Simulation summary

Sr5CaAl2O8F2 (space group Fmm2), Al vacancy
functional: r2SCAN with HSE06 band edges
transition level ε(3+/2+) measured from the VBM: 0.49 eV
transition level ε(3+/2+) measured down from the CBM: 5.50 eV
transition level ε(2+/+) measured from the VBM: 1.10 eV
transition level ε(2+/+) measured down from the CBM: 4.89 eV
transition level ε(+/0) measured from the VBM: 1.16 eV
donor ionization energy (+/0): 4.84 eV

Ag2SnTe2S (space group Cmc21), F on Te's site
functional: HSE06
transition level ε(+/-) measured from the VBM: 0.44 eV
transition level ε(+/-) measured down from the CBM: 0.15 eV

Ba3Cu2As4 (space group C2/m), (20-1) surface, ending in BaAs over As
functional: r2SCAN+rVV10
work function: 3.5 eV

MgCdGe2As4 (space group I-4)
functional: r2SCAN+rVV10
atomic volume: 25 Å³/atom

ilmenite-type manganese metagermanate, (10-11) surface, terminated by O over Ge
functional: r2SCAN+U
specific surface energy: 1.2 J/m²

V7Ge (space group No. 139), (101) surface, terminated by Ge over V
functional: r²SCAN
work function: 4.7 eV

ScPtBi (space group F-43m), (100) surface, ending in half a plane of Pt over ScBi
functional: r²SCAN
mean in-plane tensile surface stress: 0.6 N/m

Ba4In2Te2Se5 (space group No. 127), In on the Ba site, Wyckoff site 4g, x = 0.15, y = 0.66, z = 0, growth conditions minimizing the defect's E_form
functional: r2SCAN+rVV10 with HSE06 band edges
defect formation energy at the valence band maximum (q = +1): -0.15 eV
defect formation energy at the valence band maximum (q = 0): 0.81 eV
defect formation energy at the valence band maximum (q = -1): 1.81 eV